{"formula": "In₃GaSe₄", "sg": "P1̄", "case": "substitutional cadmium on the indium site (site 3 of 3), 1 of 12 replaced", "xc": "r2SCAN+D3(BJ)", "remark": "doubtful: the moment doesn't fit the electron count, so bands are partly filled on this k-mesh", "total spin moment ms of the cell [μ_B]": 0.556, "max. atomic spin moment ms [μ_B]": 0.035}
{"formula": "InGa₃N₃As(010) surface", "sg": "Cm", "case": "slab thickness = 7.0 Å", "xc": "hybrid DFT (HSE06)", "calculated smallest direct gap [eV]": 1.492}